Computed values

We ran DFT (PBE) on the (010) TiVSi2 surface (Cmmm) (film 8.4 angstroms in thickness) and found that its near-Fermi-level density of states (DOS, window half-width ≈ 0.2 eV) is 0.778 states/eV per atom.
We ran DFT-LDA on the (11-20) surface of Cu2InAlO4 (P-3m1) (7.7 Å film) and found that its E_vac − E_CBM is 4.50 eV.
When the neutral S vacancy in MoSSe (Pnma) (24 atoms per supercell) is calculated with r²SCAN+D3(BJ), the avg. 1NN radial relaxation around the defect (+ outward, − inward) is -0.024 Å and the maximum displacement of a host atom from its unrelaxed position is 0.053 Å.
We ran DFT (PBE) on the (10-11) Hf2P2S surface (P-3m1) (film 12.4 angstroms in thickness) and found that its computed band gap E_g is 0.00 eV.